First-principles data

We ran HSEsol on Na2TiMoO6 (R3) (+3% biaxial strain in (0001), no Poisson relaxation) and found that its calculated energy gap is 3.4 eV.
When InBNP (P$\bar{6}$m2) is calculated with PBE+D2, the enthalpy of formation is 0.4 eV per atom.